Simulation summary

When a Ga atom (neighbours O at 1.79, 1.80 and 1.85 Å; H at 1.68 Å; nearest metal Zn at 2.96 Å; 1.64 Å from the defect) at an O vacancy holding one H (charge +1; as H on metal; the missing O was bonded to 2 In, 1 Ga and 1 Zn; nearest metals Ga at 1.6 Å, Zn at 2.0 Å, In at 2.2 Å, In at 2.6 Å and Zn at 3.3 Å) in amorphous InGaZnO4 (cooled at 3 K/ps) is calculated with LAK ΔSCF on r2SCAN geometries (remark: not checked against measurements; a learned potential made the glass; without the cell's charged background, about 0.2 eV higher per unit of positive charge), the ΔBE(Ga 2p) relative to the Ga mean in the defect-free film is 0.35 eV.